When Al₅Ti in P6₃22 is calculated with DFT (r2SCAN), the net magnetic moment μ is 0.24 μ_B/atom.